Simulation summary

triclinic BaP$_{10}$Sn$_{7}$ in No. 1 was studied in DFT (r2SCAN), where its density equals 4.439 g/cm³, its mean distance to the nearest neighbour equals 2.562 Å, its lattice constant a equals 6.792 Å, its lattice constant b equals 8.831 Å, its lattice constant c equals 8.883 Å and its mean distance from the Sn site to its 4 nearest neighbours equals 2.529 Å.
Within DFT-PBEsol, rhombohedral AsGa$_{3}$Te$_{3}$ in No. 160 (remark: without LO-TO splitting) is found to have a top optical phonon of 161 cm⁻¹.